Simulation summary

| Formula | Functional | Remark | Longest Ta-Cl bond length in the adsorbate [Å] | Ta–N bond length in the adsorbate [Å] |
|---|---|---|---|---|
| Ta(CH3)3(NH)Cl2 adsorbed on N-terminated ε-TaN(10-11) | rev-vdW-DF2 | some starts fell apart, so it may be short-lived | 2.87 | 2.05 |